First-principles data

compound & symmetry & functional & result \\
\hline
tetragonal CaCoAuP & P4/nmm, #129 & r²SCAN & ⟨V$_{Bader}$⟩(Ca) 13.4 Å^3; ⟨V$_{Bader}$⟩(Co) 11.8 Å^3; ⟨V$_{Bader}$⟩(Au) 25.2 Å^3; ⟨V$_{Bader}$⟩(P) 21.9 Å^3 \\
Bi3AsO7 & C2221 & r²SCAN & ⟨V$_{Bader}$⟩(Bi) 17.5 Å^3; ⟨V$_{Bader}$⟩(As) 6.5 Å^3; ⟨V$_{Bader}$⟩(O) 13.4 Å^3 \\
C7H8BrNO2S & P21/c & r²SCAN+rVV10 & ⟨V$_{Bader}$⟩(C) 10.8 Å^3; ⟨V$_{Bader}$⟩(H) 5.8 Å^3; ⟨V$_{Bader}$⟩(O) 18.4 Å^3; ⟨V$_{Bader}$⟩(N) 13.9 Å^3; ⟨V$_{Bader}$⟩(S) 5.7 Å^3; ⟨V$_{Bader}$⟩(Br) 35.0 Å^3 \\
K2USnTe4 & P2/m & r²SCAN+rVV10 & ⟨V$_{Bader}$⟩(K) 22.6 Å^3; ⟨V$_{Bader}$⟩(U) 23.4 Å^3; ⟨V$_{Bader}$⟩(Sn) 25.9 Å^3; ⟨V$_{Bader}$⟩(Te) 48.7 Å^3 \\